First-principles data

Cr₂Ga₂Se₃S₃ in Cm by PBEsol+DMFT => theoretical VBM–CBM gap 1.12 eV